First-principles data

Q: What does DFT (PBE) give for neutral V_Sb (next to 2 Al and 2 In) in In2GaAlSb4 (Pmm2) (32-atom supercell, referenced to the pure elements)?
A: The formation energy is 2.58 eV.

Task: estimate the DFT (LDA) result for neutral V_Hf (site 1 of 3) in HfZrN2O (Cm) (30-atom supercell, referenced to the pure elements) (remark: doubtful: it includes the strain energy of another functional's geometry).
Answer: formation energy 9.94 eV